First-principles data

Q: What does MACE-MPA-0 (machine-learned potential) give for Zr3Sc3Ru2Pt4 in #139?
A: The cell volume per atom is 18.1 Å^3/atom.

Q: What does vdW-DF-cx give for MgZnGeS4 in #82?
A: The cell volume per atom is 21.6 Å^3/atom.

Q: What does PET-OMAD-S (machine-learned potential) give for BaAgZn2Ga in Imm2 (at 1 GPa)?
A: The cell volume per atom is 21.5 Å^3/atom.

Task: estimate the r2SCAN result for In2Si2S3O3 in #1 (+1% uniaxial deformation along [001]).
Answer: cell volume per atom 17.3 Å^3/atom

Task: estimate the PBEsol result for Na2SnZrTe4 in #10.
Answer: cell volume per atom 29.7 Å^3/atom

Task: estimate the HSE06 result for V3Zn6Al2Ga in #12 (under biaxial strain of -0.75% in the (001) plane).
Answer: cell volume per atom 13.8 Å^3/atom

Q: What does optB86b-vdW give for TiNiCuAl in #216 (under biaxial strain of +1% in the (001) plane)?
A: The cell volume per atom is 13.1 Å^3/atom.

Q: What does PET-OMat-S (machine-learned potential) give for Sr2Ir3Au in #166?
A: The cell volume per atom is 20.0 Å^3/atom.